* As in Si(001) at +4% strain under H at Δμ = −0.2 eV: LDA surface energy 0.479 J/m², clearing potential -1.06 eV, mean surface stress 0.198 N/m, distance to a phase boundary 0.039 eV